Computed values

[r²SCAN + SOC] Sb(SO4)F3 in P212121: spin splitting ΔEVB = 0.00 meV, conduction-electron spin splitting = 0.00 meV
[r²SCAN + SOC] Cs₃Sc₃ZrS₈ in No. 166: spin splitting ΔEVB = 0.00 meV, valence-band spin-splitting coefficient α = 0.00 eV Å, conduction-electron spin splitting = 0.00 meV, CB spin-splitting coefficient α = 0.00 eV Å
[r²SCAN + SOC] Ra₂MgP₂ in No. 36: spin splitting ΔEVB = 0.00 meV, conduction-electron spin splitting = 0.00 meV, CB spin-splitting coefficient α = 0.11 eV Å
[r²SCAN + SOC] Ag2SbBr5 in Cm: spin splitting ΔEVB = 57 meV, conduction-electron spin splitting = 5 meV, CB spin-splitting coefficient α = 0.10 eV Å
[r²SCAN + SOC] C₂₈H₂₂Cl₄N₂Pt in No. 2: spin splitting ΔEVB = 0.00 meV, valence-band spin-splitting coefficient α = 0.00 eV Å, conduction-electron spin splitting = 0.00 meV, CB spin-splitting coefficient α = 0.00 eV Å
[r²SCAN + SOC] Mg2HfTiN4 in P2/m: spin splitting ΔEVB = 0.00 meV, valence-band spin-splitting coefficient α = 0.00 eV Å, conduction-electron spin splitting = 0.00 meV, CB spin-splitting coefficient α = 0.00 eV Å
[r²SCAN + SOC] BaWO₂F₄ in No. 13: spin splitting ΔEVB = 0.00 meV, valence-band spin-splitting coefficient α = 0.00 eV Å, conduction-electron spin splitting = 0.00 meV, CB spin-splitting coefficient α = 0.00 eV Å
[r²SCAN + SOC] thallium dihydrogen phosphate (TlH₂PO₄) in No. 2: spin splitting ΔEVB = 0.00 meV, valence-band spin-splitting coefficient α = 0.00 eV Å, conduction-electron spin splitting = 0.00 meV, CB spin-splitting coefficient α = 0.00 eV Å